Computed values

Task: estimate the RPBE//r2SCAN+rVV10 result for the reaction SiMe2(nBu)(NMe2) → C8H20NSi* + H* (by C-H scission; SiMe2(nBu)(NMe2) = butyl(dimethylamino)dimethylsilane) on bare tungsten(110) (cell footprint 1.13 nm²) (remark: r2SCAN+rVV10 missed its lab check on barriers; crowded by its periodic images).
Answer: energy barrier with respect to the adsorbed state 0.52 eV and transition-state energy relative to the separated reactants 1.27 eV

Task: estimate the r2SCAN+rVV10 result for the reaction PH3(g) → PH2* + H* (dissociative adsorption) at two neighbouring rebonded atoms at a step's foot (bare Si and bare Si) on otherwise H-passivated Si(001)-2×1 surface with rebonded SB steps (cell cross-section 4.73 nm² parallel to the surface) (remark: this method missed its lab check on barriers).
Answer: activation energy with respect to the adsorbed reactant 0.04 eV, transition-state energy relative to the separated reactants -0.92 eV and activation energy for the back reaction 1.67 eV

Task: estimate the r2SCAN+rVV10 result for the etch step (*N)2(*NH)SnF + HF(g) → (*N)2SnF2···*NH2 (HF adding across the Sn-N back bond (to *NH); Sn in place of the reacting Si atom) on β-Si3N4(0001) with surface group densities of 6.0 nm⁻² for NH2 and 6.0 nm⁻² for NH (computational cell spanning 1.50 nm² in the surface plane) (remark: this method missed its lab check on barriers; the saddle may be that of another motion).
Answer: reaction barrier measured from the adsorbed initial state 0.67 eV, transition-state energy relative to the separated reactants -0.13 eV and energy barrier for the reverse reaction 1.16 eV

Q: What does HSE06-D3(BJ)//r2SCAN+rVV10 give for the ligand transfer F* + AlCl(CH3)2 → Cl* + AlF(CH3)2, which hands Cl to a top Al atom (originally bonded to 2 O and 2 F) on amorphous Al2O3 with 7.2 F per nm² (1.11 nm² cell) (remark: r2SCAN+rVV10 missed its lab check on barriers; a higher saddle may lie on the way; one patch of a glass that a learned potential made; the surface is metastable, as it has a lower form)?
A: The reaction barrier with respect to the adsorbed reactant is 0.85 eV, the transition-state energy relative to the separated reactants is -1.18 eV, the reverse barrier from the adsorbed products is 0.09 eV and the effective activation energy Ea,eff (largest uphill climb from any state to a later one, desorption included) is 2.01 eV.

Task: estimate the HSE06-D3(BJ)//r2SCAN+rVV10 result for the reaction O-H* + O-BCl2* → (O)2BCl* + HCl (later ligand exchange; following O-H* + BCl3 → O-BCl2* + HCl; the grafted B is bonded to one O and one OH of the surface) on amorphous SiO2 with 4.1×10¹⁴ OH/cm² (cell cross-section 1.45 nm² parallel to the surface) (remark: r2SCAN+rVV10 missed its lab check on barriers; one patch of a glass that a learned potential made).
Answer: activation energy 0.60 eV and reverse barrier from the adsorbed products 0.89 eV

Task: estimate the RPBE//r2SCAN+rVV10 result for the reaction Ge (second layer) + Si (top layer) → Ge (top layer) + Si (second layer) (direct exchange between the top two layers; the two bonded atoms swap places directly, with no adatom or vacancy to help) on clean Si(001)-(2×1) under −3.0% biaxial strain (cell cross-section 2.22 nm² parallel to the surface) (remark: not checked against measurements; a bare dimer is flat rather than buckled in some state).
Answer: activation energy 1.09 eV, activation energy for the back reaction 1.53 eV and overall energy barrier (largest rise from any state to a later one) 1.09 eV

Task: estimate the RPBE//r2SCAN+rVV10 result for the reaction Al(CH3)3(g) + H* → Al(CH3)2* + CH4(g) (exchange with a surface group; the molecule's C atom bonds to the surface group's H atom, and the rest of the molecule stays on the surface) at a surface Al atom on H-passivated AlN(0001) (H-covered to 0.75 monolayer, 1.00 nm² periodic surface cell) (remark: not checked against measurements; other bonds change too).
Answer: ΔE‡ (from the start of the path) 1.96 eV, transition-state energy relative to the separated reactants 1.05 eV and reverse barrier from the adsorbed products 2.18 eV

Q: What does rev-vdW-DF2//r2SCAN+rVV10 give for the ligand transfer F* + BCl3 → Cl* + BFCl2, which hands Cl to a top Ga atom (originally bonded to 5 F) on GaF3(01-12) slab at its fivefold-coordinated site (simulation cell with a 2.01 nm² cross-section parallel to the surface) (remark: r2SCAN+rVV10 missed its lab check on barriers; a lower path may exist; the saddle may be that of another motion)?
A: The reaction barrier with respect to the adsorbed reactant is 0.13 eV, the transition-state energy relative to the separated reactants is -0.72 eV and the reverse barrier from the adsorbed products is 0.06 eV.

Task: estimate the HSE06-D3(BJ)//r2SCAN+rVV10 result for the etch step *Hf + *OH + HF(g) + NH3(g) → *Hf-F + H2O(g) + NH3(g) (HF turning OH into H2O, with NH3 as the proton's relay) on hydroxylated m-HfO2(-111) (2.3 terminal OH/nm², 2.3 bridging OH/nm², 2.3 H2O/nm²) (simulation cell with a 1.31 nm² cross-section parallel to the surface) (remark: not checked against measurements; a higher saddle may lie on the way; the saddle covers only a later part of the step).
Answer: ΔE‡ relative to the initial state 0.07 eV and transition-state energy relative to the separated reactants -1.95 eV

Task: estimate the r2SCAN+rVV10 result for the reaction O-H* + Sn(iPr)(NMe2)3 → O-Sn(iPr)(NMe2)2* + HNMe2 (first ligand exchange) on OH-covered wurtzite ZnO(0001) with 5.6 bridging OH groups per nm² (cell cross-section 1.08 nm² parallel to the surface) (remark: this method missed its lab check on barriers; the polar slab has an unscreened field).
Answer: activation energy with respect to the adsorbed reactant 0.22 eV, transition-state energy relative to the separated reactants -2.02 eV, reverse barrier from the adsorbed products 0.43 eV and maximum uphill energy along the full pathway through desorption, from any state to any later one 0.75 eV

Q: What does rev-vdW-DF2//r2SCAN+rVV10 give for the etch step CF4(g) → CF3 (on 1 O) + F (on 1 Ga and 1 Zn) (CF4 breaking its C-F bond) on amorphous InGaZnO4 (bare surface) (computational cell spanning 1.16 nm² in the surface plane) (remark: not checked against measurements; one patch of a glass that a learned potential made)?
A: The reaction barrier measured from the adsorbed initial state is 2.00 eV, the transition-state energy relative to the separated reactants is 1.73 eV, the energy barrier for the reverse reaction is 3.14 eV and the overall energy barrier (largest rise from any state to a later one) is 2.00 eV.

Task: estimate the r2SCAN+rVV10 result for the etch step *NH + HF(g) → F (on 1 Ga) + *NH-H (HF splitting its H-F bond) on (10-10) face of GaN with one F adsorbed on each topmost Ga site and one H on each topmost N site (computational cell spanning 0.99 nm² in the surface plane) (remark: not checked against measurements).
Answer: reaction barrier measured from the adsorbed initial state 1.69 eV, transition-state energy relative to the separated reactants 1.06 eV and energy barrier for the reverse reaction 0.35 eV

Task: estimate the RPBE//r2SCAN+rVV10 result for the reaction C2H2(g) → C2H2* (addition to dangling bonds; one C atom bonds to each site) at two neighbouring top atoms (bare C and bare C) on otherwise H-covered 4H-SiC(000-1) (cell cross-section 0.98 nm² parallel to the surface) (remark: r2SCAN+rVV10 missed its lab check on barriers; a spin crossing wasn't calculated; its electronic state is in doubt).
Answer: activation energy with respect to the adsorbed reactant 0.35 eV, transition-state energy relative to the separated reactants 0.36 eV and activation energy for the back reaction 4.21 eV

Task: estimate the r2SCAN on r2SCAN+rVV10 geometries result for the reaction Ge-O + HF → Ge-F + H-O of one molecule with one Ge-O bond in GeO2 in the amorphous state (for the bond with the lowest-energy transition state found) (remark: barely checked against measurements; a learned potential made the glass; probably about 0.2 eV too low, to judge by coupled cluster on molecules; the attacked bond doesn't fully break).
Answer: activation energy Ea from the lowest-energy pre-reaction state at the bond 0.41 eV

Q: What does r2SCAN+rVV10 give for the reaction SiH4 → SiH3* + H* (dissociative adsorption) on TiN(100) clean surface (cell cross-section 1.16 nm² parallel to the surface) (remark: this method missed its lab check on barriers; its electronic state is in doubt)?
A: The activation energy with respect to the adsorbed reactant is 0.66 eV, the transition-state energy relative to the separated reactants is 0.17 eV, the activation energy for the back reaction is 0.45 eV and the overall energy barrier (largest rise from any state to a later one) is 0.66 eV.

Task: estimate the PBE0-D3(BJ) on r2SCAN+rVV10 geometries result for the reaction Zr-O + NH3 → Zr-NH2 + H-O of one molecule with one Zr-O bond in amorphous ZrO2 (at one 2.05 Å bond picked as typical, with the attacked Zr bonded to 7 O, and the leaving O to 3 Zr at angles of 98° and 140° to the bond) (remark: barely checked against measurements; a learned potential made the glass; other bonds change too; probably about 0.2 eV too low, to judge by coupled cluster on molecules; the search is unsure in glasses with a metal; includes the molecule's move from another atom, where it may react more easily; the attacked bond doesn't fully break).
Answer: activation energy Ea from the lowest-energy pre-reaction state at the bond 1.46 eV

Task: estimate the optB88-vdW//r2SCAN+rVV10 result for the reaction [C4H8O3P]H* + RuO4 → [C4H8O3P]ORuO2(OH)* at a full inhibitor layer of butylphosphonic acid (bound by BuPO3H2 → PC4H10O3* + ½ H2; 5.7 per nm²) on bare ruthenium(0001) (cell footprint 1.57 nm²) (remark: not checked against measurements; the adsorbed precursor is ionized, so this holds only at about one per cell; the reference layer relaxed to a lower form).
Answer: energy barrier with respect to the adsorbed state 1.44 eV

Task: estimate the r2SCAN+rVV10 result for the etch step *TiF + HF(g) → *TiF-F + H (on 1 O) (HF splitting its H-F bond; once the site has reacted with 1 HF) on adsorbate-free anatase TiO2(101) (simulation cell with a 1.16 nm² cross-section parallel to the surface) (remark: not checked against measurements).
Answer: reaction barrier with respect to the adsorbed reactant 1.03 eV, transition-state energy relative to the separated reactants 0.20 eV and energy barrier for the back reaction 0.08 eV

Q: What does optB88-vdW//r2SCAN+rVV10 give for the reaction MoCl5 → MoCl4* + Cl* at a full inhibitor layer of butylphosphonic acid (bound by BuPO3H2 → PC4H10O3* + ½ H2; 5.9 per nm²) on bare Mo(110) (1.54 nm² cell) (remark: not checked against measurements; from a constrained structure, not a true saddle; the adsorbed precursor is ionized, so this holds only at about one per cell)?
A: The energy barrier with respect to the adsorbed state is 8.14 eV.

Q: What does RPBE//r2SCAN+rVV10 give for the reaction MoF6 → MoF5* + F* on bare Cu(111) (0.88 nm² cell) (remark: r2SCAN+rVV10 missed its lab check on barriers)?
A: The energy barrier with respect to the adsorbed state is 1.74 eV and the transition-state energy relative to the separated reactants is 1.76 eV.

Q: What does rev-vdW-DF2//r2SCAN+rVV10 give for the reaction GeCl4 → GeCl3* + Cl* on pristine Ge(100) with tilted dimers in a p(2×2) arrangement (cell footprint 1.28 nm²) (remark: r2SCAN+rVV10 missed its lab check on barriers; a lower path may exist)?
A: The energy barrier with respect to the adsorbed state is 0.20 eV and the transition-state energy relative to the separated reactants is -0.22 eV.

Q: What does rev-vdW-DF2 on r2SCAN+rVV10 geometries give for the reaction Si-O + NH3 → Si-NH2 + H-O of one molecule with one Si-O bond in non-crystalline SiO2 with 1 mol of OH per 6 mol of Si (simulation cell Si36O75H6) (for the bond with the lowest-energy transition state found) (remark: barely checked against measurements; the glass is a bond-switching model; probably about 0.2 eV too low, to judge by coupled cluster on molecules)?
A: The activation energy Ea from the lowest-energy pre-reaction state at the bond is 0.81 eV.